DFT results

PtIrTe3 (space group R-3m) / r2SCAN+D4 / total magnetic moment per atom: 0.0 Bohr magnetons per atom